When InPt (C2/m) (r2SCAN-relaxed structure, b < c < a) is calculated with r²SCAN, the ρ×λ figure of merit (constant mean free path, from the isotropic average of the conductivity tensor) is 15.5 ×10⁻¹⁶ Ω m².
When the reaction CHNH2* → CHNH* + H* on Ru(10-15) is calculated with rev-vdW-DF2 (remark: not checked against measurements), the energy of reaction with all species adsorbed separately is -0.69 eV.
We ran r2SCAN+rVV10 on the reaction O-H* + Mo(PhEt)2 → O-Mo(PhEt)(PhEt·H)* (Mo(PhEt)2 = bis(ethylbenzene)molybdenum) at a full inhibitor layer of acetylacetone (enol) (bound by Hacac + OH* → C5H7O2* + H2O; 3.6 per nm²) on amorphous Al2O3 with 7.2 OH per nm² (1.11 nm² cell) (remark: one patch of a glass that a learned potential made; the slab has a lower form) and found that its q<sub>B</sub>(reacting O, TS) from Bader charge analysis is -1.44 e, its q<sub>B</sub>(reacting H, TS) from Bader charge analysis is 0.42 e, its q<sub>B</sub>(reacting Mo, TS) from Bader charge analysis is 1.27 e and its q<sub>B</sub>(reacting C, TS) from Bader charge analysis is -0.16 e.
We ran GGA-PBEsol on a rutile TiO<sub>2</sub> supercell (8 formula units) with 1 Ge substituting for Ti ((101) layer lattice-matched to MoO<sub>2</sub> by in-plane strain, P1 symmetry, axes labeled as in ideal rutile) (remark: the same calculation in r2SCAN+rVV10 missed its lab check; the cell is polar, so this may be a frozen ferroelectric's response; r2SCAN+rVV10 missed a lab check of how strain shifts anatase's soft mode; undoped rutile TiO2 comes out much too soft) and found that its frequency of the a-polarised soft phonon is 83 cm-1, its soft-mode frequency along the b axis is 101 cm-1, its frequency of the soft mode polarized along c is 110 cm-1, its ratio of the soft-mode dielectric strength to the ionic permittivity along a is 0.37, its soft-mode fraction of the ionic dielectric constant along b is 0.47 and its soft-mode fraction of the ionic dielectric constant along c is 0.46.
We ran HSE06 on r2SCAN geometries on an O atom (bonded to 2 Ga and 2 Zn at 1.85 to 2.11 Å) in amorphous Ga-Zn-O with Ga:Zn = 1:1 (quenched sample no. 2, free of defects) (remark: such values missed their lab check; a learned potential made the glass) and found that its ¹⁷O QCC (C_Q) is 1.99 MHz.
We ran RPBE on homoepitaxial Cu cluster of 5 atoms on Cu(111) (no reaction with the surface) (remark: the same calculation in r2SCAN+rVV10 missed its lab check) and found that its energy of the heaped or upright form less the flat-lying form is 0.34 eV.
When the reaction cyclo[CH(SiI2)CHCHCHCH]* → cyclo[CH(SiI)CHCHCHCH]* + I* on Si-terminated hexagonal MoSi2(10-11) is calculated with rev-vdW-DF2 (remark: not checked against measurements; the surface itself rearranges), the energy of reaction with all species adsorbed separately is -1.09 eV.
When the second transition state in the aqueous oxidation of the Ge-Si bond of Ge(SiH3)(OH)2-SiH3 (a cluster model of SiGe) by peracetic acid with HF (3 further explicit waters, etchant at 1 mol/L, its parts already together, multistep oxidation; at this point: Ge-O forms, Ge-Si breaks, O-O breaks and H transfer) is calculated with B3LYP-D4/C-PCM, the Ge–Si distance to the leaving group is 2.572 angstrom, the imaginary frequency magnitude is 178 cm-1, the r(Ge–O, forming) is 2.662 angstrom and the ∠(incoming group···central atom–leaving group) is 41 °.
We ran r2SCAN+rVV10 on a free-standing (111) film of 5 cation layers cut from polar orthorhombic (Pca21) Hf0.5Zr0.5O2 (polar axis c, Hf and Zr in alternate planes, with 1 × (OH⁻ added on the positive face and H⁺ added on the negative face) per 45 Å² cell) (remark: not checked against measurements) and found that its mean bond length in cation plane 1 from the P+ surface is 2.140 angstrom, its mean bond length in cation plane 2 from the P+ surface is 2.139 angstrom, its mean bond length in cation plane 3 from the P+ surface is 2.140 angstrom, its mean bond length in cation plane 4 from the P+ surface is 2.139 angstrom and its mean bond length in cation plane 5 from the P+ surface is 2.119 angstrom.
We ran GGA-PBEsol on F on O's site in a stack of amorphous SiO<sub>2</sub> between W(110) electrodes with 1.8 more O per nm² (distance to the outermost electrode plane 3.0 Å, interface 1, neighbours: 1 Si, 2 W, sheet density 8.8×10¹³ cm⁻²) (remark: one site in one model; the defect moves or rebonds away from this site; includes a wider rearrangement of the stack; not checked against measurements) and found that its ΔE<sub>f</sub> at the gate-electrode Fermi level, F<sub>2</sub> and O<sub>2</sub> molecules as references is -0.65 eV.
We ran ωB97M-V/SMD//B3LYP-D4 with 12 explicit outer waters on the aqueous equilibrium C4H7NO4 ⇌ C4H6NO4⁻ + H⁺ (ligand, in any protonation state: L-aspartate) (remark: the method's mean absolute error on like measurements is 1.1 log units) and found that its acid dissociation exponent at 25 °C is 3.8 and its Δ<sub>r</sub>G⦵(25 °C) is 21.8 kJ/mol.
When α-PbO<sub>2</sub>-structured TiO<sub>2</sub> with 1 Sc_Ti and 1 Ta_Ti substitutions in 8 formula units (relaxed to zero stress, lowest-energy configuration sampled, SG C2) is calculated with r2SCAN+rVV10 (remark: not checked against measurements; the α-PbO2-type cell's phonons weren't tested), the mean distance between titanium and its coordinating neighbours is 1.938 angstrom, the effective number of nearest neighbors around Ti is 5.5, the mean distance between tantalum and its coordinating neighbours is 1.980 angstrom, the effective number of nearest neighbors around Ta is 5.7, the mean distance between scandium and its coordinating neighbours is 2.084 angstrom and the effective number of nearest neighbors around Sc is 5.9.
We ran HSE06 on r2SCAN geometries on an O atom (bonded to 3 In and 1 Ga at 2.00 to 2.29 Å) in amorphous In-Ga-Zn oxide (In:Ga:Zn = 2:1:1) (defect-free, quenched sample 6) (remark: such values missed their lab check; a learned potential made the glass) and found that its ¹⁷O QCC (C_Q) is 1.37 MHz.
When the gas-phase dissociative ionization e⁻ + Si(NEtMe)(OMe)2 → Si(OMe)2 + NEtMe⁺ (rearranged) + 2 e⁻ is calculated with PBE0-D3(BJ)//ωB97X-D3(BJ) (remark: not checked against measurements), the 0 K thermochemical threshold energy is 7.22 eV.
When Si-doped InP (F-43m, 7.3×10²⁰ cm⁻³, 3.7% of In sites substituted) (neutral dopant repeated periodically, cell clamped at the dopant-free r2SCAN+rVV10 lattice, SO coupling ignored) is calculated with TASK on r2SCAN geometries (remark: not checked against measurements), the doping-induced energy shift of the bottom level of the split CB edge manifold is -0.256 eV, the spectral weight of the lowest level of the split conduction band edge is 73 %, the energy shift on doping of the second-lowest component of the split conduction band minimum is 0.356 eV and the CB-edge spectral weight in the 2nd-lowest split level is 25 %.
When an O atom (bonded to 1 Ga and 2 Zn; 2.78 Å from the defect) at an O vacancy (charge 0; the missing O was bonded to 1 In and 2 Ga; nearest metals Ga at 1.5 Å, In at 1.7 Å, Ga at 2.5 Å, Zn at 3.3 Å and In at 3.4 Å) in amorphous InGaZnO4 of low density (5.53 g/cm³) is calculated with r²SCAN (remark: such values missed their lab check; a learned potential made the glass), the ¹⁷O QCC (C_Q) is 5.19 MHz and the EFG tensor asymmetry is 0.29.
We ran transition-state theory on r2SCAN+rVV10 on the reaction pyridine → C5H5N(H)* (in which the surface's O-H bond parts, with what it took from the surface in brackets) on non-crystalline TiO<sub>2</sub> with 4.1 surface OH groups per square nanometer (surface cell area 1.46 nm², p = 10 Pa) (remark: this method missed its lab check on sticking probabilities; no saddle was found; one patch of a glass that a learned potential made; the product can fall back, so it assumes a further step that takes 1 s) and found that its log10 of the net turnover frequency in s⁻¹ at 150 °C, neglecting competing reactions is 2.9, its log10 of the net turnover frequency in s⁻¹ at 250 °C, neglecting competing reactions is -0.1, its log10 of the net turnover frequency in s⁻¹ at 350 °C, neglecting competing reactions is -2.2 and its log10 of the net turnover frequency in s⁻¹ at 450 °C, neglecting competing reactions is -3.7.
We ran r2SCAN+rVV10 on the reaction SiCl2(g) + H* → SiHCl2* (insertion in a surface bond) at a surface Si atom on hydrogen-terminated Si(110) surface (1.25 nm² surface cell) (remark: not checked against measurements) and found that its adsorption energy before reaction (negative if bound) is -0.52 eV and its reaction energy from separated reactants to product is -1.92 eV.
When an O atom (bonded to 3 In; 2.89 Å from the defect) at interstitial H (charge -1; as H on metal; nearest metals In at 1.8 Å, Ga at 1.9 Å, Zn at 3.3 Å, In at 3.4 Å and In at 3.4 Å) in amorphous In-Ga-Zn oxide (In:Ga:Zn = 2:2:1) is calculated with r²SCAN (remark: not checked against measurements; a learned potential made the glass; usually not the lowest form at this charge; includes a lasting rearrangement of the glass; without the cell's charged background, about 0.2 eV higher per unit of positive charge; with the core hole its sign may differ), the O 1s XPS binding energy shift (initial-state approximation) referenced to the mean of all O sites in the defect-free film is -0.39 eV and the initial-state O 1s core-level binding energy shift relative to the same atom in the defect-free structure is -0.12 eV.
We ran transition-state theory on optB88-vdW//r2SCAN+rVV10 on the reaction MoO2Br2 → MoO2Br* + Br* on non-crystalline HfO<sub>2</sub> with 6.7 surface OH groups per square nanometer (surface cell area 1.19 nm², p = 10 Pa) (remark: r2SCAN+rVV10 missed its lab check on sticking probabilities; a lower path may exist; one patch of a glass that a learned potential made; other bonds change too; the product can fall back, so it assumes a further step that takes 1 s; the saddle may be that of another motion; with estimated vibrations) and found that its log10 of the net turnover frequency in s⁻¹ at 150 °C, neglecting competing reactions is -1.9, its log10 of the net turnover frequency in s⁻¹ at 250 °C, neglecting competing reactions is -1.4, its log10 of the net turnover frequency in s⁻¹ at 350 °C, neglecting competing reactions is -2.1 and its log10 of the net turnover frequency in s⁻¹ at 450 °C, neglecting competing reactions is -3.6.
We ran HSE on Ir_Pd in free-standing monolayer penta-PdS<sub>2</sub> (remark: such sites, shapes and spins missed their lab check) and found that its total spin magnetization for charge state +1 is 0.0 μ_B, its nearest-neighbour Ir–S distance in charge state +1 is 2.16 angstrom, its Bader charge on Ir (q = +1) is 0.46 e, its total spin magnetization for charge state 0 is 1 μ_B, its nearest-neighbour Ir–S distance in charge state 0 is 2.24 angstrom and its Bader charge on Ir (q = 0) is 0.43 e.
When an O atom (bonded to 3 Hf at 2.07 to 2.27 Å; 2.3 Å from the defect's centre; 4.7 Å into the monoclinic HfO2(010) from the electrode's outer plane) at an O vacancy (4.3 Å into the monoclinic HfO2(010) from the electrode's outer plane) in a stack of MIM structure with a monoclinic HfO<sub>2</sub>(010) dielectric, TiN(001) electrodes and 3.7 × 10¹⁴ cm⁻² of excess O is calculated with LAK ΔSCF on r2SCAN geometries (remark: atoms' shifts narrowly missed their lab check; one small model of the interface; includes a wider rearrangement of the stack), the O 1s chemical shift relative to the same atom in the absence of the defect is -0.04 eV.
We ran PBEsol (partly with r2SCAN force constants) + T-matrix on a H substitutional on P (HP) in zinc-blende aluminum phosphide (charge-neutral defect, H relaxed from the lattice site to an interstitial-like position next to a vacancy) (remark: not checked against measurements) and found that its frequency of resonant phonon scattering is 2.1 THz.
When a Zn atom (neighbours O at 1.88, 1.93, 1.98 and 2.07 Å; nearest metal Zn at 2.74 Å; 4.34 Å from the defect) at interstitial H (charge 0; as H on metal; nearest metals Zn at 1.7 Å, Zn at 2.0 Å, Zn at 2.5 Å, In at 2.6 Å and Zn at 3.0 Å) in amorphous mixed oxide of indium, gallium and zinc in the atomic proportions 5:1:6 is calculated with r²SCAN (remark: a learned potential made the glass; the structure isn't a minimum in HSE06; this form is never the stable one in HSE06), the s-orbital spin population in the atom's PAW sphere is -0.002 electrons, the p-orbital spin population in the atom's PAW sphere is 0.004 electrons and the l = 2 spin population in the atom's PAW augmentation sphere is 0.017 electrons.
We ran HSE on interstitial H near the interface of amorphous HfO2 on amorphous InGaZnO4 (0.3 Å into the amorphous HfO2 from interface 1, bonded to 1 O at charge +1, bonded to 1 In + 1 Zn at charge -1) (remark: one site in one model; a metastable level; its depth differs with its charge; this method missed its lab check) and found that its 0/-1 trap level above the valence band edge of amorphous InGaZnO<sub>4</sub> is 1.07 eV, its trap depth below the conduction band of amorphous InGaZnO<sub>4</sub>, 0/-1 transition is 1.56 eV, its 0/-1 trap level above the valence band edge of amorphous HfO<sub>2</sub> is 0.80 eV and its trap depth below the conduction band of amorphous HfO<sub>2</sub>, 0/-1 transition is 4.76 eV.
When the gas-phase ion-pair formation e⁻ + BMeI → BI⁻ + CH3⁺ + e⁻ is calculated with PBE0-D3(BJ)//ωB97X-D3(BJ) (remark: not checked against measurements), the 0 K thermochemical threshold energy is 12.50 eV.
We ran HISS on interstitial H in amorphous In-Ga oxide (In:Ga = 2:1) (mean over samples, Fermi level at the conduction band minimum, against ½H2) (remark: a learned potential made the glass; not checked against measurements) and found that its defect formation energy at the lowest-energy site, q = +1 is -1.01 eV and its E<sub>form</sub> at the most stable site (q = -1, hydride only for q = -1) is 0.44 eV.
When the gas-phase reaction Sn(iPr-amd)2 + H2O → Sn(OH)(iPr-amd) + HiPr-amd (iPr-amd: N,N'-diisopropylacetamidinato) is calculated with ωB97M-V (remark: not checked against measurements; the saddle lies below the separated products; the reactants first form a complex; the barrier from the reactants' complex may be much higher), the ΔH^‡ at 298 K for one step, referenced to isolated reactants is -5.7 kJ/mol, the ΔG‡ (298 K, 1 bar), one step, relative to separated reactants is 43 kJ/mol, the ΔG‡ (500 K, 1 bar), one step, relative to separated reactants is 76 kJ/mol, the ΔG‡ (700 K, 1 bar), one step, relative to separated reactants is 110 kJ/mol and the Eyring activation entropy of one step at 298 K and 1 bar, with separated reactants as reference is -163 J/(mol K).
We ran CCSD(T)//ωB97X-D3(BJ) on the gas-phase dissociative electron attachment e⁻ + Sn(iPr) → Sn⁻ + iPr (remark: not checked against measurements) and found that its 0 K thermochemical threshold energy is 0.65 eV.
We ran r2SCAN+rVV10 on B<sub>2</sub>H<sub>6</sub> adsorbed on the hydrogen-terminated Si<sub>0.5</sub>Ge<sub>0.5</sub>(100) surface with a (2×1) dimer reconstruction and a single H on each dimer atom (molecularly adsorbed at 0.82 per nm²) (remark: one random arrangement of the alloy) and found that its E<sub>def</sub>(surface) is 0.00 eV, its ΔE<sub>def</sub> of the adsorbate is 0.00 eV, its ΔE<sub>int</sub> of the deformed adsorbate and slab is -0.20 eV and its ΔE<sub>c</sub>,nl on adsorption (nonlocal dispersion term) is -0.15 eV.
When Y-doped wurtzite Al<sub>0.75</sub>Sc<sub>0.25</sub>N with Y on 16.7% of cation sites ((0001) thin film under 0% biaxial strain, one quasirandom Al<sub>28</sub>Sc<sub>12</sub>Y<sub>8</sub>N<sub>48</sub> supercell) is calculated with r2SCAN+rVV10, the volume per cation is 24.61 Å3, the ratio of lattice constants c/a is 1.509, the mean wurtzite internal parameter u is 0.4000 and the mean biaxial stress (tension positive) is 0.0 GPa.
We ran r²SCAN on Al–Ge co-doped polar o-phase Hf<sub>0.5</sub>Zr<sub>0.5</sub>O<sub>2</sub> (Pca2_1) with Al on 6.25% and Ge on 3.12% of cation sites, compensated by vacancies on 1.56% of O sites (cell and ions relaxed to zero stress, single Zr<sub>15</sub>Hf<sub>14</sub>Al<sub>2</sub>GeO<sub>63</sub> SQS cell, single-domain state, 1 along the long axis, 3 along P measured from the fluorite phase) (remark: not checked against measurements) and found that its elastic constant C<sub>11</sub> is 278 GPa, its elastic constant C<sub>22</sub> is 387 GPa, its elastic constant C<sub>33</sub> is 393 GPa, its elastic constant C<sub>23</sub> is 134 GPa, its elastic constant C<sub>13</sub> is 82 GPa and its elastic constant C<sub>12</sub> is 115 GPa.